{"formula": "Pt6Zn2Pb3Sb", "sg": "Pm", "xc": "HSE06", "calculated band gap [eV]": 0.00}
{"formula": "B5SbAs4", "sg": "R3m", "case": "(11-20) surface, 6.9 Å film", "xc": "HSE06", "calculated band gap [eV]": 1.12}